amorphous HfO$_2$ capacitor with TiN(001) electrodes, Ti atom (bonded to 1 H at 1.76 Å and 5 N at 2.03 to 2.15 Å; bonded to the added H; in the electrode's outer plane) at interstitial H (1.6 Å into the amorphous HfO2 from the electrode's outer plane) in a stack
functional: r2SCAN ΔSCF
remark: atoms' shifts narrowly missed their lab check; one small model of the interface; the stack has a lower, rebuilt form; includes a wider rearrangement of the stack; atoms move off their sites
Ti 2p3/2 CEBE (zero at E$_F$, scale calibrated to one measured line): 454.90 eV
Ti 2p core-level shift relative to the mean binding energy inside the defect-free electrode: -0.28 eV

one Ca atom on free-standing monolayer 1T-HfSe2 with two Se vacancies, one in each face and as close as they can be
functional: rev-vdW-DF2 on r2SCAN+rVV10 geometries
remark: not checked against measurements; may not be converged; the empty opening is metastable; assumes that the spin changes freely
permeation barrier across the sheet, referenced to the landing site: 1.26 eV

O-vacancy defect near the SiO$_2$/Si(001) interface, structure 3, 0.9 Å into the Si from interface 1, total charge 0, reaction: Si-Si + H2 → Si-H + H-Si
functional: DFT-HSE06
remark: one path at one site in one model; not checked against measurements
energy of the initial state with respect to the neutral site plus free H$_2$: 0.18 eV
transition-state energy, E$_{TS}$, with the bare neutral site and H$_2$ in the gas phase as the energy zero: 1.65 eV
final-state energy relative to the isolated neutral site and gas-phase H$_2$: -0.42 eV

Ru (ruthenium) (P6$_3$/mmc), Ti_Ru-B_i pair, 96-site supercell, 4.51 Å apart, sharing 1 host neighbour, B beside 6 Ru
functional: PBEsol on rescaled r2SCAN geometries
remark: not checked against measurements
E$_{bind}$ (> 0 attractive, < 0 repulsive): 0.069 eV

the second transition state in the aqueous cleavage of the Si-O bond of Si(OH)2F-OSi(OH)3 (a cluster model of SiO2) by acid hydrolysis with H3O⁺, 2 further explicit waters, etchant at 1 mol/L, associative path; at this point: H transfer
functional: B3LYP-D4/C-PCM
d(Si–O) for the bond to the leaving group: 1.821 Å
modulus of the imaginary frequency ω$_i$: 306 cm^-1

a-In-Zn-O (In:Zn = 2:1) containing an F_i defect, mean over 3 sites with 2 In + 1 Zn around the defect's anion, Fermi level at the conduction band minimum, against ½F2
functional: DFT-HSE06
remark: a learned potential made the glass; not checked against measurements
defect formation energy E^f[X^q] for q = -1: -2.80 eV

zinc-blende boron nitride, Fe interstitial, charge +1, 1 unpaired electron, no free-carrier scattering, 1e20 defects/cm³
functional: HSE06 (partly with r2SCAN force constants) + T-matrix and Boltzmann transport
remark: the same calculation in r2SCAN missed its lab check on dopants that give free carriers; the defect's scattering is probably a little low; leaves out scattering by the defect's spin or reorientation; from a small supercell, whose images affect the defect strongly; rough, as a distortion around the defect is nearly unstable
κ$_{lat}$ at 300 K with boundary scattering (L = 20 nm): 48.4 W m⁻¹ K⁻¹
κ$_{lat}$ at 300 K with boundary scattering (L = 100 nm): 93.6 W m⁻¹ K⁻¹
κ$_{lat}$ at 300 K with boundary scattering (L = 1000 nm): 129 W m⁻¹ K⁻¹

fluorinated m-HfO$_2$(-111) at a coverage of 18.3 F atoms nm⁻², In atom (bonded to 2 C, and to F of the surface) of intact adsorbed InMe3, coverage 0.76 per nm²
functional: PBEsol ΔSCF on r2SCAN+rVV10 geometries
remark: not checked against measurements; the surface is metastable, as it has a lower form; partly dissociated, with a bond stretched by over 18%; at best metastable, as a reacted form is lower; a bond of the surface opens
indium 3d5/2 core-electron binding energy relative to that of In bonded to 3 C in an isolated In(CH₃)₃ molecule: 1.54 eV

V_O near the interfaces of a HfO$_2$/SiO$_2$ bilayer on Si(001), 4.6 Å into the amorphous HfO2 from interface 3, the second interface of SiO2 with HfO2, at a site bonded to 3 Hf
functional: DFT-HSE06
remark: one site in one model; includes a wider rearrangement of the stack; not converged with the cell's size; a lower structure may be missing; this method missed its lab check; includes rebonding
mass-weighted distortion ΔQ (+2/0): 39.6 amu^½ Å

zinc-blende ZnS, Pt-for-Zn substitution
functional: DFT-r2SCAN
remark: the spin is unsure
unpaired-spin count for q = 0: 2
unpaired-spin count for q = -1: 1
unpaired-spin count for q = -2: 0.0
local magnetic moment on the Pt atom in charge state 0, within its PAW sphere: 0.97 μB
local magnetic moment on the Pt atom in charge state -1, within its PAW sphere: 0.53 μB

reaction in which H$_2$O$_2$ oxidizes the Si-Si bond of the silicon model cluster SiH(SiH$_3$)$_2$-SiH$_3$ in water, no further explicit waters, etchant at 1 mol/L, one-step oxidation
functional: ωB97M-V/SMD//B3LYP-D4
remark: this method missed its lab check
gas-phase electronic component of the free-energy barrier at 25 °C: 159.1 kJ/mol
continuum solvation component of the Gibbs free energy barrier at 25 °C: -47.1 kJ/mol
zero-point correction to the Gibbs free energy barrier at 25 °C: 6.1 kJ/mol
ΔH$_{therm}$ contribution to ΔG‡(25 °C): -0.8 kJ/mol
−TΔS contribution to ΔG‡ at 25 °C: 42.2 kJ/mol

gaseous TiCl3(hfac)⁻, doublet, anion of: trichloro(hexafluoroacetylacetonato)titanium
functional: ωB97X-D3(BJ)
Ti partial atomic charge (Hirshfeld): 0.33 e
Hirshfeld q$_{min}$(Cl): -0.35 e
most positive Cl net atomic charge by Hirshfeld partitioning: -0.31 e
Hirshfeld charge on the hfac ligand: -0.36 e
integrated spin density on the Ti atom (Hirshfeld partitioning): 0.91
lowest spin population on an individual chlorine atom from Hirshfeld analysis: 0.01

amorphous oxide with a metal composition of In:Ga:Zn = 2:1:3, O atom (bonded to 4 Zn; 2.88 Å from the defect) at an O vacancy holding one H (charge +1; as H on metal; the missing O was bonded to 1 In, 1 Ga and 2 Zn; nearest metals Zn at 1.8 Å, Zn at 1.9 Å, In at 2.2 Å, Ga at 2.3 Å and Zn at 3.4 Å)
functional: LAK on r2SCAN geometries
remark: such values missed their lab check; a learned potential made the glass
C_Q(¹⁷O): -2.47 MHz

α-cristobalite SiO$_2$(101) slab with 4.9 single Si–OH groups per square nanometer of surface, reaction O-SiH(NMe2)2* + OH → O-SiH(NMe2)(OH)* + NMe2 (ligand's substitution by a radical; following O-H* + SiH(NMe2)3 → O-SiH(NMe2)2* + HNMe2; the grafted Si is bonded to one O of the surface), 1.63 nm² cell
functional: r2SCAN+rVV10
vacuum-aligned highest occupied eigenvalue of the initial slab: -5.45 eV
slab ε$_{LUMO}$ referenced to the vacuum level (before reaction): -1.02 eV
change in outward dipole moment per cell from the initial surface to the transition state: 0.24 e Å

amorphous oxide with a metal composition of In:Ga:Zn = 3:1:2, O atom (bonded to 2 In and 1 Ga; 3.56 Å from the defect) at an O vacancy holding one H (charge -1; as H on metal; the missing O was bonded to 1 In and 3 Zn; nearest metals Zn at 1.7 Å, Zn at 1.9 Å, In at 2.0 Å, Zn at 2.1 Å and Zn at 3.3 Å)
functional: DFT-r2SCAN
remark: such values missed their lab check; a learned potential made the glass; it may ionize in a larger cell; metals trap two of the electrons, and in HSE06 such forms are almost never as stable as charge +1
C_Q(¹⁷O): 5.08 MHz
η$_Q$: 0.84

gallium zinc oxide (amorphous, 5 Ga per 1 Zn), O atom (bonded to 2 Ga and 1 Zn; 3.49 Å from the defect) at an O vacancy (charge 0; the missing O was bonded to 3 Ga; nearest metals Ga at 1.5 Å, Ga at 1.6 Å, Ga at 2.3 Å, Ga at 3.4 Å and Ga at 3.4 Å)
functional: HSE06 on r2SCAN geometries
remark: such values missed their lab check; a learned potential made the glass
C_Q(¹⁷O): 4.45 MHz

Al (aluminum) (Fm-3m), Co randomly substituted for Al, 2.9 per 100 lattice sites, begun with parallel moments, atoms at rest, averaged over directions, two spin channels in parallel
functional: LDA + Kubo-Greenwood on PBEsol geometries
remark: spin mixing could raise it
ρ$_{res}$: 9.0 micro-ohm cm
residual electrical resistivity normalized by defect concentration: 3.1 μΩ cm per % of sites

p(2×2) asymmetric-dimer reconstruction of clean Ge(100), I atom (bonded to Hf, and to Ge of the surface; I-Hf 2.75 Å, I-surface Ge 2.90 Å) of intact adsorbed HfI4, coverage 0.78 per nm²
functional: r2SCAN ΔSCF on r2SCAN+rVV10 geometries
remark: its lab check passed, but had no case like this
binding energy E$_b$ of the iodine 3d5/2 level with respect to the vacuum level of the surface without adsorbates (calibrated to one measured line): 625.34 eV

indium zinc oxide (amorphous, 1 In per 3 Zn), Zn atom (bonded to 4 O at 1.89 to 2.09 Å), defect-free, quenched sample 7
functional: DFT-r2SCAN
remark: such values missed their lab check; a learned potential made the glass
⁶⁷Zn quadrupolar coupling constant C_Q: 24.9 MHz
η$_Q$: 0.66

CCHCHC on the Al-terminated (10-11) surface of Ni$_2$Al$_3$
functional: rev-vdW-DF2
remark: this method missed its lab check
ΔE$_{form}$ (ref. CH$_4$(g) and H$_2$(g)): 4.56 eV

Ga on Nb's site in amorphous Ni60Nb40, mean over sites
functional: PBEsol on r2SCAN geometries
remark: not checked against measurements; a learned potential made the glass; only 1 site gave a value; sites were chosen for an easy hop of the host's atom
dopant–vacancy pair binding energy, adjacent Nb vacancy, positive if attractive: -0.15 eV
E$_m$ into a neighbouring V_Nb: 0.30 eV

indium zinc oxide (amorphous, 1 In per 2 Zn), Zn atom (bonded to 4 O at 1.93 to 2.05 Å), defect-free, quenched sample 4
functional: HSE06 on r2SCAN geometries
remark: such values missed their lab check; a learned potential made the glass
⁶⁷Zn quadrupolar coupling constant C_Q: -21.2 MHz

alpha-Al2O3 (R-3c), Nb on Al's site, charge +1, spin 1/2, about C1 symmetry
functional: r2SCAN on HSE06 geometries
net spin magnetization summed over all Al sites: 0.02 electrons
net spin magnetization summed over all Nb sites: 0.76 electrons
net spin magnetization summed over all O sites: 0.22 electrons

gallium zinc oxide (amorphous, 1 Ga per 1 Zn), Zn atom (bonded to 4 O; 3.73 Å from the defect) at an O vacancy with one H 2.2 Å away (charge -1; as H on metal; the missing O was bonded to 2 Ga and 2 Zn; the metals nearest to the vacant site are Ga at 1.4 Å, Ga at 1.6 Å, Zn at 2.1 Å, Zn at 2.6 Å and Zn at 2.7 Å)
functional: HSE06 on r2SCAN geometries
remark: such values missed their lab check; a learned potential made the glass; metals trap two of the electrons
⁶⁷Zn quadrupolar coupling constant C_Q: -24.0 MHz